Computed values

- K2CdZrO4 [I-4]: DFT-LDA mean atomic volume 17.5 Å3/atom
- TlHBr [Immm]: r2SCAN meta-GGA lowest zone-center optical phonon frequency (negative if imaginary) -151.1 cm-1, relative permittivity εr (electronic contribution, averaged over directions) 3.401, direction-averaged n(0) 1.844
- BaSr2In [I4/mmm]: HISS mean atomic volume 48.0 Å3/atom
- HfTaNbC3 [P3m1], +2.4% biaxial strain in the (11-20) plane: EV93 electronic density of states near the Fermi level (within about 0.2 eV) 0.294 states/eV per atom
- SrCaAgP [F-43m]: evGW0@r²SCAN computed Eg (direct) 0.293 eV
- MgTaPt2 [P4/mmm]: HSE06 hybrid DFT electronic density of states near the Fermi level (within about 0.2 eV) 0.275 states/eV per atom, mean Fermi velocity ⟨vF⟩ 7.769 10⁵ m/s, Voigt–Reuss–Hill shear modulus 100.1 GPa, aggregate Young's modulus Y (VRH) 252.4 GPa, Poisson's ratio (Voigt–Reuss–Hill average) 0.261, vL (polycrystal) 4.447 km s⁻¹
- FeCuAl [P4/nmm]: HSE06 hybrid DFT mean atomic volume 12.9 Å3/atom
- HfSn3O8 [P-4m2], -1% uniaxial strain parallel to [001]: r2SCAN meta-GGA strain energy Es 0.624 meV/atom, uniaxial stress (tension positive) -1.442 GPa
- CdGa2S4 [P-42m]: r2SCAN meta-GGA static relative permittivity 8.8 [experimental value: CdGa2S4 (I-4): static permittivity = 12.3 (in the basal plane, 300 K)]
- TiS2 [Pa-3]: HSE06 hybrid DFT computed VBM–CBM gap 0.00 eV [experimental value: TiS2 (1T, P-3m1): band gap = 0.17 eV]
- ZrGeS3Te [P3m1], on the lattice of ZrSnS3Te: HSE06 hybrid DFT computed VBM–CBM gap 0.00 eV
- MgZn5Te6 [P3m1], -1.6% biaxial strain in the (10-10) plane: evGW0@PBEsol computed Eg (direct) 2.437 eV
- CdZrZn [P4/nmm]: r²SCAN+SOC electronic density of states near the Fermi level (within about 0.4 eV) 0.497 states/eV per atom
- Na2Li2SnO4 [C2/m], -1.5% uniaxial strain along [100]: r2SCAN meta-GGA mean atomic volume 11.6 Å3/atom
- ZrSiO4 [F-43m], lattice fixed to that of TiSiO4: r2SCAN meta-GGA computed VBM–CBM gap 5.50 eV [experimental value: unstrained ZrSiO4 (amorphous): band gap = 6.0 eV]
- ordered Cs1.5Rb0.5PdTe1.5Se0.5 [P1]: DFT (PBEsol) (remark: doubtful) conduction-band effective mass 0.61 m₀